DFT results

## Al, neutral vacancy (Vac<sub>Al</sub>), supercell size: 27 atoms, reference: pure elements
PBE results
remark: doubtful
ΔE<sub>f</sub>: 0.61 eV
experiment: Al (Fm-3m): vacancy formation energy = 0.7 eV

## PtSe2, neutral Pt vacancy in a sheet, 36-atom cell, Pt-rich
PET-OMat-S (machine-learned potential) results
ΔE<sub>f</sub>: 3.37 eV

## PbBr2 (P3m1), neutral Br vacancy (site 2 of 6), 36-atom cell, Br-rich
LDA results
remark: doubtful: it includes the strain energy of another functional's geometry
ΔE<sub>f</sub>: 3.26 eV

## Sc2Y3AlN6 (P2/m), neutral Y vacancy (site 1 of 2), 24-atom cell, from the pure elements
LDA results
remark: doubtful: it includes the strain energy of another functional's geometry
ΔE<sub>f</sub>: 9.31 eV

## hexagonal Nb<sub>3</sub>CN<sub>2</sub> (P-6m2, no. 187), neutral interstitial N (N<sub>i</sub>), supercell size: 24 atoms, reference: pure elements
PBEsol results
ΔE<sub>f</sub>: 2.03 eV

## orthorhombic RuB<sub>2</sub>, neutral interstitial B (B<sub>i</sub>), 24-atom simulation cell, B-rich chemical potentials
LDA results
remark: doubtful: it includes the strain energy of another functional's geometry
ΔE<sub>f</sub>: 2.52 eV

## CsRbOs4O12 (I-4m2), neutral O vacancy (site 2 of 2), 36-atom cell, from the pure elements
PBEsol results
remark: doubtful
ΔE<sub>f</sub>: 3.05 eV

## orthorhombic ordered Si<sub>0.5</sub>Ge<sub>0.5</sub> (Imm2, no. 44), neutral H at an interstitial site (H<sub>i</sub>), 32-atom simulation cell, Ge-rich chemical potentials
r²SCAN results
remark: doubtful: it includes the strain energy of another functional's geometry
ΔE<sub>f</sub>: 1.22 eV

## BiSb<sub>3</sub>Se<sub>4</sub>Te<sub>2</sub>, neutral Se vacancy defect (Vac<sub>Se</sub>) (site 1 of 4) in a sheet, supercell size: 20 atoms, reference: pure elements
PET-MAD-S 1.6 (machine-learned potential) results
ΔE<sub>f</sub>: 1.40 eV

## HfNbTi₂O₈ (#1), neutral native Ti interstitial, 36-atom cell, from the pure elements
MACE-MPA-0 (machine-learned potential) results
ΔE<sub>f</sub>: 0.72 eV

## trigonal SnTiS<sub>4</sub> (P3m1, no. 156), neutral interstitial S (S<sub>i</sub>), supercell size: 24 atoms, reference: pure elements
PBE+D3(BJ) results
ΔE<sub>f</sub>: 0.59 eV

## inverse spinel MgGa2O4 (Imma), neutral Ga vacancy (4-fold site), 28-atom cell, from the pure elements
SevenNet-l3i5 (machine-learned potential) results
ΔE<sub>f</sub>: 9.02 eV

## trigonal ordered PtS<sub>0.5</sub>Se<sub>1.5</sub> (P-3m1, no. 164), neutral interstitial S (S<sub>i</sub>), supercell size: 36 atoms, reference: pure elements
PBE results
remark: doubtful: it includes the strain energy of another functional's geometry
ΔE<sub>f</sub>: 2.39 eV

## orthorhombic Cu<sub>5</sub>Pt (Cmmm, no. 65), neutral Cu vacancy defect (Vac<sub>Cu</sub>) (site 2 of 3), 36-atom simulation cell, Pt-rich chemical potentials
PET-OMat-S (machine-learned potential) results
ΔE<sub>f</sub>: 1.12 eV

## Mn2SSe (R-3m), neutral Se-on-Mn antisite, 28-atom cell, from the pure elements
PET-OMat-S (machine-learned potential) results
ΔE<sub>f</sub>: 1.48 eV

## Li4AlTaO6 (Amm2), neutral Li vacancy (5-fold site), 36-atom cell, from the pure elements
PBEsol results
ΔE<sub>f</sub>: 4.63 eV